First-principles data

Compound; Symmetry; Theory; Electronic density of states N(E_F) with SO coupling [per eV per atom]
monoclinic Au8ZnGe2; C2/m; DFT-r2SCAN; 0.28